Calculations on ScTaCoRu (space group F-43m) with DFT-r2SCAN yield a Re εr at 633 nm wavelength of 11 and an Im(ε) at 633 nm of 21.

With r²SCAN+U, we obtain for NiMn2Fe3(PO4)6 (space group P1, No. 1) a shear modulus G of 46.4 GPa, a Young's modulus (Y) of 123 GPa, a Poisson's ratio (μ) of 0.32, a density of 3.52 g/cc, an incompressibility K of 112 GPa and a Ranganathan–Ostoja-Starzewski anisotropy index of 0.64.

Calculations on C9H11ClN4 (space group P-1) with DFT-r2SCAN yield a r2SCAN band gap without spin-orbit coupling of 3.14 eV.

Calculations on Zr6InAl (space group P4/mmm, No. 123) with DFT-r2SCAN yield a V/N of 21.6 Å³ per atom.

With DFT-r2SCAN, we obtain for YPdIn6 (space group P4/mmm, No. 123) a DOS at EF of 0.30 per eV per atom.

Calculations on PbSn2GeBr8 (space group P2/m, No. 10) with r²SCAN+rVV10 shifted to the HSE06 gap yield a refractive index extrapolated to infinite wavelength of 2.39, an electronic contribution to the dielectric constant of 5.71, a real part of the complex refractive index at 589 nm of 2.63, a zero-frequency electronic birefringence Δn(0) of 0.069, a birefringence (λ = 589 nm) of 0.175 and a direct absorption onset at α = 1 μm⁻¹ of 2.54 eV.

With r²SCAN+rVV10, we obtain for Na2PbPuTe4 (space group P2/m, No. 10) a conduction-band effective mass along a of 6.3 m0, a conduction-band effective mass along b of 13 m0 and an effective mass of electrons along the ab-plane normal of 14 m0.

With r²SCAN+rVV10, we obtain for Ba2InSbS5 (space group Cmc21, No. 36) a modulus of the antimony nuclear quadrupole coupling e²Qq/h of 229 MHz and a highest Sb NQR frequency of 68.6 MHz.